At the HSE06 level, the (311) face of Ir (iridium) (6.9 Å slab) shows a vacuum work function of 5.24 eV. When Ir (fcc, Fm-3m) is measured, the work function is 5.27 eV.
According to LDA, a freestanding sheet of monoclinic TiMoS<sub>4</sub> (space group Cm) (1-layer) has an ionization potential of 6.38 eV.
At the vdW-DF-C09 level, monoclinic In<sub>2</sub>Ga<sub>5</sub>GeP<sub>2</sub>Sb<sub>6</sub> (space group Cm) (pair in the middle configuration) shows a N(E) within ~0.4 eV of E<sub>F</sub> of 0.089 states/eV per atom.
According to r²SCAN+SOC, a neutral gold-on-rhodium antisite (11-fold site) in rhombohedral Ti<sub>3</sub>Rh<sub>4</sub>Au (space group R-3m) (32-atom supercell, referenced to the pure elements) (remark: doubtful: it includes the strain energy of another functional's geometry) has a formation energy E<sub>f</sub> of 1.30 eV.
At the N12 level, a (100)-oriented orthorhombic Pd<sub>2</sub>Au<sub>3</sub>In<sub>8</sub> surface (space group Cmmm) (9.2 Å slab) shows a vacuum work function of 3.76 eV.
At the HISS level, In2Ga2PSb3 (space group Cm) shows a calculated E<sub>LUMO</sub> − E<sub>HOMO</sub> of 0.000 eV.
According to PET-MAD-S 1.6 (machine-learned potential), CsSrSbBr6 (space group P312) (remark: without LO-TO splitting) has a top zone-centre optical mode of 177 cm-1.
At the HSE06 level, a (110)-oriented tetragonal Ru<sub>4</sub>Rh<sub>5</sub> surface (space group I4/mmm) (11.3 Å slab) shows a vacuum work function of 5.27 eV.
According to MS-PBEl, a neutral zirconium-site vacancy in tetragonal Zr<sub>2</sub>PdNiCu<sub>2</sub>Ga<sub>2</sub> (space group P-4m2) (32-atom supercell, referenced to the pure elements) (remark: doubtful: it includes the strain energy of another functional's geometry) has a formation energy E<sub>f</sub> of 0.83 eV.
At the optB86b-vdW level, a neutral indium-on-arsenic antisite (next to 4 In) in monoclinic In<sub>7</sub>GaP<sub>6</sub>As<sub>2</sub> (space group Pm) (32-atom supercell, referenced to the pure elements) (remark: doubtful: it includes the strain energy of another functional's geometry) shows a formation energy E<sub>f</sub> of 2.02 eV.
According to HSE06, a (100)-oriented beta-bismuth fluoride surface (6.5 Å slab) has an ionization potential of 8.77 eV.
According to SOGGA11-X, Al substituting for Ga (site 2 of 2) in GaSH (space group P1) (1 in 8) has a calculated largest E<sub>g</sub> near the Fermi energy of 4.898 eV and a calculated E<sub>LUMO</sub> − E<sub>HOMO</sub> of 4.898 eV.
At the HSE06 level, a neutral yttrium-site vacancy (site 2 of 2) in monoclinic Y<sub>6</sub>As<sub>5</sub>S (space group C2/m) (36-site supercell) shows a N(E) within ~0.4 eV of E<sub>F</sub> of 0.087 states/eV per atom.
According to r2SCAN, oxygen incorporated on the fluorine sublattice in cubic Hg<sub>3</sub>S<sub>2</sub>F<sub>2</sub> (space group I2<sub>1</sub>3) (with 25% oxygen) has a cell parameter a of 8.177 Å and a change in cell volume per atom of -0.340 %.
According to r2SCAN, a (110)-oriented tetragonal Ir<sub>4</sub>CuAl<sub>5</sub> surface (space group P4/mmm) (4.2 Å slab) has an average nearest-neighbor distance ⟨d<sub>NN</sub>⟩ of 2.551 Å, a vertical distance between the film's topmost and bottommost nuclei of 2.188 Å and a min. internuclear distance of 2.505 Å.
At the r2SCAN level, neutral copper in an interstitial position in trigonal RbIrPoO<sub>6</sub> (space group P312) (27-site supercell) shows a maximum change in position of a host atom of 0.204 Å.